Formula; Symmetry; Theory; Result
tetragonal HfTi4Mn5; P4/mmm; r2SCAN; local magnetic moment on Hf -0.51 μ_B
orthorhombic MgCrF5; P2_12_12_1; r²SCAN+U; local magnetic moment on Cr 2.35 μ_B
tetragonal CaLa2In2; P4/mbm; r2SCAN; "local magnetic moment on Ca 0.10 μ_B; local magnetic moment on La 0.13 μ_B"
CeEuCuTeSe2; Cmcm; r²SCAN+rVV10; "local magnetic moment on Ce 1.04 μ_B; local magnetic moment on Eu 6.86 μ_B; local magnetic moment on Se -0.03 μ_B"
monoclinic Sr6GaN2; C2/m; r²SCAN+rVV10; local magnetic moment on Ga 0.27 μ_B
monoclinic SrCrN3; P2_1/m; r2SCAN; local magnetic moment on Cr 1.09 μ_B
trigonal BaYPuO6; P-31c; r2SCAN; "local magnetic moment on Pu 1.16 μ_B; local magnetic moment on O -0.06 μ_B"
cubic Laves phase ZrZn2; -; r2SCAN; local magnetic moment on Zr 0.70 μ_B
monoclinic Am5Ru2O12; C2/m; r2SCAN; local magnetic moment on Ru -1.05 μ_B
monoclinic Sr2HfIrO6; C2/m; r2SCAN; local magnetic moment on Ir 0.45 μ_B
tetragonal CoRh3Al4; P4/mmm; r2SCAN; local magnetic moment on Co 0.72 μ_B
rhombohedral Y4Sc3; R-3; r2SCAN; local magnetic moment on Sc 0.20 μ_B
orthorhombic Na2SrVO(PO4)2; Pnma; r²SCAN+U; local magnetic moment on V 0.73 μ_B
trigonal Mn3I7Br; P3m1; r²SCAN+U+rVV10; "local magnetic moment on Mn 4.43 μ_B; local magnetic moment on Br 0.06 μ_B"
trigonal Eu2O2(CN2); P-3m1; r2SCAN; "local magnetic moment on Eu 5.95 μ_B; local magnetic moment on O -0.11 μ_B"
C36H42Cr; C2; r²SCAN+rVV10; local magnetic moment on Cr 1.93 μ_B
cubic ZrFe4Au; F-43m; r2SCAN; "local magnetic moment on Zr -0.61 μ_B; local magnetic moment on Fe 2.64 μ_B; local magnetic moment on Au 0.05 μ_B"
trigonal K3Cu2RhCl9; P-3m1; r2SCAN; local magnetic moment on Cu 0.34 μ_B
triclinic KHg2MnBr8; P-1; r²SCAN+U+rVV10; local magnetic moment on Mn 3.99 μ_B
monoclinic Ag2Pb2NpO6; C2/m; r²SCAN+U; local magnetic moment on Np 0.88 μ_B
CoNi2Pt; P4/mmm; r2SCAN; "local magnetic moment on Co 2.11 μ_B; local magnetic moment on Ni 0.90 μ_B; local magnetic moment on Pt 0.40 μ_B"
cubic ZrMnNi4; F-43m; r2SCAN; "local magnetic moment on Zr -0.13 μ_B; local magnetic moment on Mn 3.98 μ_B; local magnetic moment on Ni 0.38 μ_B"
Hf4NbGa3; I4/mcm; r2SCAN; "local magnetic moment on Hf 0.22 μ_B; local magnetic moment on Nb -0.11 μ_B"
Na2InMoF8; Cmmm; r²SCAN+U; local magnetic moment on Mo 1.70 μ_B